DFT results

Q: What does GGA-PBE give for Ge4S2SeTe (I-4m2) (at 8 GPa)?
A: The volume is 20.3 Å³ per atom.

Task: estimate the GGA-PBEsol result for Ni$_2$CdO$_4$ (Fd-3m) (nonmagnetic calculation).
Answer: length of lattice vector a 8.435 Å, calculated density 6.503 g/cm3 and mean nearest-neighbor separation 1.973 Å

Q: What does PBE+D3(BJ) give for MoWRe$_2$Te$_8$ (Pm)?
A: The length of lattice vector a is 6.297 Å, the cell length b is 3.418 Å, the c-axis lattice parameter is 13.68 Å, the calculated density is 9.474 g/cm3, the mean nearest-neighbor separation is 2.698 Å and the β (conventional cell) is 95.20 deg.

Task: estimate the GGA-PBE result for NbHf$_3$O$_8$ (P-4m2) (biaxially strained by -1% in the (001) plane).
Answer: ε$_{zz}$ (z normal to the (001) plane) 0.528 %

Task: estimate the GGA-PBEsol result for Sn$_2$Ru$_2$CeLa (P-6m2).
Answer: heat of formation -0.39 eV per atom

Q: What does r²SCAN give for γ-titanium monohydride (P4$_2$/mmc) (remark: without LO-TO splitting)?
A: The highest optical phonon frequency at Γ is 1437 cm-1.

Q: What does optB88-vdW give for CdMn2GeO6 (P-3m1)?
A: The N(E) within ~0.2 eV of E$_F$ is 0.369 states/eV per atom, the spin polarization P close to the Fermi level is -11.54 % and the max. atomic spin moment m$_s$ is 3.086 μB.

Task: estimate the optB88-vdW result for MoW$_2$TiS$_8$ (P3m1) (-3% axial strain in the [11-20] direction) (remark: doubtful: the average over energy may be far from the value at the Fermi level itself, and can even change the other way).
Answer: N(E) within ~0.4 eV of E$_F$ 0.137 states/eV per atom

Task: estimate the HSE result for TiHf$_2$S$_3$Se$_3$ (Cm) (biaxially strained by -1.5% in the (001) plane).
Answer: theoretical minimum direct band gap 0.911 eV

Q: What does GGA-PBEsol give for PtRuTaTi (Pmmm)?
A: The heat of formation is -0.58 eV per atom.

Q: What does LDA give for SnGeSi$_4$ (C222$_1$)?
A: The reciprocal of the direction-averaged inverse hole effective mass is 0.155 mₑ.

Q: What does GGA-PBE give for wurtzite gallium phosphide (P6$_3$mc) ([11-20] axis strained by +2.4%, remaining dimensions unchanged)?
A: The strain energy per atom is 5.394 meV/atom and the axial stress under uniaxial loading (tensile positive) is 3.374 GPa.

Task: estimate the GGA-PBE result for rhombohedral BaTiO3 (R3m) (+2% biaxial strain in the (0001) plane).
Answer: frequency of the lowest Γ-point optical mode (negative values denote imaginary frequencies) 135.5 cm-1, mean clamped-ion dielectric constant 5.302, orientationally averaged refractive index in the long-wavelength limit 2.303 and refractive index difference n$_e$ − n$_o$ -0.190
Experimentally, unstrained BaTiO3 (P4mm) has an electronic permittivity of 5.8 (square of refractive index) and a size of the birefringence of 0.064 (single crystal, at 600 nm). Experimentally, unstrained BaTiO3 (perovskite, P4mm) has a refractive index of 2.4.

Task: estimate the PBEsol+U result for FePb2TaO6 (Pmma) (remark: not the ground state; doubtful: it includes the strain energy of another functional's geometry).
Answer: total energy with respect to the C2/m-ordered phase 23.61 meV/atom

Task: estimate the GGA-PBEsol result for Fe$_4$TaLaSi$_4$ (C2/m).
Answer: N(E) within ~0.2 eV of E$_F$ 0.850 states/eV per atom

Q: What does GGA-PBEsol give for SrSnO$_3$ (strontium stannate) (Imma)?
A: The frequency of the lowest Γ-point optical mode (negative values denote imaginary frequencies) is 77.74 cm-1, the mean clamped-ion dielectric constant is 4.429 and the orientationally averaged refractive index in the long-wavelength limit is 2.105.

Q: What does GGA-PBEsol give for InPdAu$_2$ (Pmmm)?
A: The N(E) within ~0.2 eV of E$_F$ is 0.465 states/eV per atom and the average Fermi velocity is 6.410 10⁵ m/s.

Q: What does GGA-PBE give for ordered Ge$_{0.625}$Si$_{0.375}$ (P3m1) (-0.5% axial strain in the [11-20] direction)?
A: The length of lattice vector a is 3.986 Å, the c-axis lattice parameter is 13.08 Å, the calculated density is 4.140 g/cm3, the mean nearest-neighbor separation is 2.420 Å, the d$_{min}$(Si–first shell) is 2.358 Å and the maximum distance from Si to its first-shell neighbors is 2.449 Å.

Q: What does GGA-PBEsol give for Nb$_2$Zr$_2$SrBa$_3$O$_{12}$ (I4mm) (+0.5% axial strain in the [001] direction)?
A: The N(E) within ~0.4 eV of E$_F$ is 0.199 states/eV per atom, the strain energy per atom is 0.326 meV/atom and the axial stress under uniaxial loading (tensile positive) is 1.462 GPa.

Q: What does GGA-PBE give for FeInSr$_2$Si$_2$ (Pnma)?
A: The max. atomic spin moment m$_s$ is 0.770 μB.

Task: estimate the PET-MAD-S 1.6 (machine-learned potential) result for TlYOSe (Pmm2) (biaxially strained by +0.8% in the (010) plane) (remark: doubtful: it relaxed to a cell whose proportions differ from the given one's by over 8%).
Answer: strain energy per atom 0.917 meV/atom and mean in-plane stress (negative in compression) 0.529 GPa

Q: What does MACE-MPA-0 (machine-learned potential) give for Ni$_2$FeMo (Pmmm)?
A: The G$_H$ is 85.97 GPa, the Young's modulus E in the Hill approximation is 224.7 GPa, the highest Gamma-point phonon wavenumber of the calculated cell is 237.0 cm-1, the Poisson's ratio from the Hill-averaged bulk and shear moduli is 0.307, the speed of sound (longitudinal, polycrystalline) is 5.824 km/s and the transverse sound velocity v$_t$ of the polycrystalline aggregate is 3.076 km/s.

Task: estimate the WC result for In (Im-3m).
Answer: N(E) within ~0.2 eV of E$_F$ 0.501 states/eV per atom and average Fermi velocity 13.80 10⁵ m/s

Q: What does AM05 give for Ni$_6$FeMn (Fm-3m) (remark: doubtful: it includes the strain energy of another functional's geometry)?
A: The heat of formation is -0.09 eV per atom.

Task: estimate the GGA-PBEsol result for WS$_2$ (tungsten disulfide) (P-3m1).
Answer: N(E) within ~0.2 eV of E$_F$ 0.392 states/eV per atom

Task: estimate the PET-MAD-S 1.6 (machine-learned potential) result for Hg$_2$PF (R3m).
Answer: volume 23.4 Å³ per atom

Task: estimate the GGA-PBE result for cubic strontium zirconate (under 3 GPa pressure).
Answer: theoretical VBM–CBM gap 3.42 eV

Q: What does rigid-ion Morse (force field) give for Zr$_2$SrBaO$_6$ (P4/mmm) (biaxially strained by +2.4% in the (001) plane)?
A: The volume is 15.2 Å³ per atom.

Task: estimate the MEAM (force field) result for Ni$_3$Fe$_2$Mn (P4/mmm).
Answer: volume 11.6 Å³ per atom

Task: estimate the GGA-PBEsol result for InBPAs (P3m1) (biaxially strained by +1.6% in the (10-10) plane).
Answer: volume 19.5 Å³ per atom

Task: estimate the HSE06@PBE result for Al2PAs (R3m) (+1.2% shear strain between [0001] and [1-100]).
Answer: theoretical VBM–CBM gap 2.02 eV

Q: What does PET-MAD-S 1.6 (machine-learned potential) give for zinc-blende gallium nitride (F-43m)?
A: The incompressibility is 189 GPa.
Experimentally, GaN (P63mc) has a bulk modulus of 204 GPa (300 K).